## Zn2CdMg2Se5 [I-4m2, no. 119], ε_[100] = +1.2%, uniaxial
HSE06 results
V/N: 25.6 Å³ per atom